Calculated properties

Within DFT-r2SCAN, ThFe4As2 [P42/mnm] is found to have a D_calc of 9.08 g/cm3, an energy above the convex hull of competing phases of 145 meV per atom, a cohesive energy (E_coh) of 4.74 eV per atom and a density of states at the Fermi level of 0.51 per eV per atom.
MnAl2Te4 [I-42m] was studied in r2SCANh, where its D_calc equals 4.58 g/cm3.
Within DFT-r2SCAN, Rb2RhF6 [P-3m1] is found to have a D_calc of 4.45 g/cm3, an energy above the convex hull of competing phases of -104 meV per atom and a cohesive energy (E_coh) of 3.82 eV per atom.
Within DFT-r2SCAN, GdCuGa [Pnma] is found to have a D_calc of 8.40 g/cm3, an energy above the convex hull of competing phases of -18 meV per atom, a cohesive energy (E_coh) of 4.10 eV per atom and a density of states at the Fermi level of 0.56 per eV per atom.
Re2Be2Si [I4/mmm] was studied in DFT-r2SCAN, where its D_calc equals 11.66 g/cm3, its cohesive energy (E_coh) equals 5.27 eV per atom and its density of states at the Fermi level equals 0.913 per eV per atom.
Within DFT-r2SCAN, PaTiN3 [Pnma] is found to have a D_calc of 9.04 g/cm3 and a cohesive energy (E_coh) of 6.87 eV per atom.
K3BCl6 [C2/m] was studied in r2SCAN+rVV10, where its D_calc equals 1.96 g/cm3, its energy above the convex hull of competing phases equals 47 meV per atom and its cohesive energy (E_coh) equals 3.51 eV per atom.
Li2Cr3V2S8 [P-3m1] was studied in r2SCAN+rVV10, where its D_calc equals 3.49 g/cm3, its energy above the convex hull of competing phases equals 61 meV per atom and its cohesive energy (E_coh) equals 4.48 eV per atom.
K2PtAs2 [Cmcm] (no spin) was studied in DFT-r2SCAN, where its D_calc equals 5.00 g/cm3 and its cohesive energy (E_coh) equals 3.25 eV per atom.
Within r2SCAN+rVV10, LiAg2I3 [Cmme] is found to have a D_calc of 5.36 g/cm3, an energy above the convex hull of competing phases of 20 meV per atom and a cohesive energy (E_coh) of 2.67 eV per atom.
MnRuBr5 [P1] was studied in r2SCAN+U+rVV10, where its D_calc equals 4.94 g/cm3 and its energy above the convex hull of competing phases equals 69 meV per atom.
Within DFT-r2SCAN, YCo [R-3m] is found to have a D_calc of 5.36 g/cm3, an energy above the convex hull of competing phases of -20 meV per atom, a cohesive energy (E_coh) of 4.54 eV per atom and a density of states at the Fermi level of 0.58 per eV per atom.